First-principles data

NaZnSb2 (Pmmn), (0 0 1) face / r²SCAN+rVV10 / E_surf: 0.41 J/m2